First-principles data

When MgRb₂Br₂Cl₂ (space group I4/mmm) is calculated with PET-MAD-S 1.6 (machine-learned potential), the lowest optical phonon at the zone centre (negative if imaginary) is 50.29 cm⁻¹.